Computed values

| compound | symmetry | method | mean distance from Th to its 3 nearest neighbours [Å] | mean distance from Hf to its 3 nearest neighbours [Å] |
|---|---|---|---|---|
| monoclinic HfTh2O3I6 | #8 | r²SCAN+D3(BJ) | 2.353 | 2.088 |